DFT results

| compound | symmetry | functional | B0 [GPa] |
|---|---|---|---|
| ordered Mg0.5Hg0.5Se | #160 | DFT (PBEsol) | 49 |